hydroxylated α-cristobalite SiO₂(101) with 4.9 single silanols per nm², etch step (*O)SiF3 + HCl(g) → *OH + SiClF3(g) (HCl breaking the last Si-O back bond; once the site has reacted with 2 HF), periodic surface cell, 1.63 nm² in area by ωB97M-V//r2SCAN+rVV10 (remark: r2SCAN+rVV10 missed its lab check on barriers) -> E(TS) − E(adsorbed state) 1.42 eV, transition-state energy relative to the separated reactants 0.99 eV, barrier for the reverse step, starting from the adsorbed products 0.84 eV